Simulation summary

the aqueous cleavage of the Si-N bond of Si(CH3)(NH2)2-NHSiH3 (a cluster model of SiCN) by HF with H3O⁺ (3 further explicit waters, etchant at 1 mol/L, its parts already together, associative path) was studied in r²SCAN-D4/SMD//B3LYP-D4 (remark: this method missed its lab check; no saddle was found, so a constrained structure stands in for it), where its Gibbs energy of the fourth transition state relative to the separated reactants (Si-N breaks, 25 °C) equals -64.1 kJ/mol.
the hydrolytic cleavage by H$_3$O⁺(aq) of the Si–O bond in Si(NHSiH$_3$)(OSiH$_3$)(OH)-OSiH$_3$ (a molecular model of SiO_xN_y) (with 3 extra explicit water molecules and 1 M etchant, via an associative route) was studied in ωB97M-V/SMD//B3LYP-D4 (remark: this method missed its lab check), where its Gibbs energy of the fourth transition state relative to the separated reactants (Si-O breaks, 25 °C) equals 55.3 kJ/mol and its Gibbs energy of the product complex relative to the separated reactants (25 °C) equals 44.7 kJ/mol.
Within r²SCAN-D4/SMD//B3LYP-D4, HF attack on a SiF$_3$-OSiH$_3$ cluster representing SiO$_2$ with Si–O bond rupture in aqueous medium (with 3 extra explicit water molecules and 1 M etchant, via an associative route) (remark: this method missed its lab check) is found to have a Gibbs energy of the fourth transition state relative to the separated reactants (Si-O breaks and H transfer, 25 °C) of 21.6 kJ/mol and a Gibbs energy of the product complex relative to the separated reactants (25 °C) of -3.2 kJ/mol.
the acid-hydrolytic rupture of the Si–N linkage of Si(NH$_2$)(OH)$_2$-N(SiH$_3$)$_2$ (a molecular model of silicon nitride) by H$_3$O⁺ in aqueous media (with 3 extra explicit water molecules and 1 M etchant, via an associative route) was studied in ωB97M-V/SMD//B3LYP-D4 (remark: this method missed its lab check), where its Gibbs energy of the fourth transition state relative to the separated reactants (Si-N breaks, 25 °C) equals -3.6 kJ/mol and its Gibbs energy of the product complex relative to the separated reactants (25 °C) equals -24.4 kJ/mol.